Calculated properties

1. RhCo (R-3m, no. 166), +1.6% strain along the [0001] axis, no transverse cell relaxation: DFT-PBEsol D(E) averaged from about 0.2 eV below to about 0.2 eV above E_F 1.505 states/eV per atom, mean Fermi speed 3.534 10⁵ m/s, near-E_F spin polarization -21.64 %, largest local magnetic moment (spin contribution) 1.779 μ_B, longitudinal stress in uniaxial tension (+) or compression (−) 6.625 GPa
2. CrOBr, sheet, +3% biaxial strain in its plane: PET-OMat-S (machine-learned potential) strain energy per atom 18.74 meV per atom, mean in-plane 2D stress (positive = tensile) 4.282 N/m